At the HSE06 level, C on O's site next to Hf on Zr's site in monoclinic ZrO2 in P21/c (charge +1, spin 1/2, on the O site with 3 Zr at a mean 2.09 Å, about C1 symmetry, nucleus: Zr with 7 O at 2.07 to 2.25 Å, 3.06 Å from the atom with the most spin) (remark: the isotropic part lacks core polarization) shows an anisotropic component (A∥ − A_iso)/2 of the ⁹¹Zr hyperfine tensor of -1.07 MHz.